{"formula": "GaMn6MgGe5", "sg": "Cm, #8", "xc": "r2SCAN meta-GGA", "enthalpy of formation [eV per atom]": -0.14}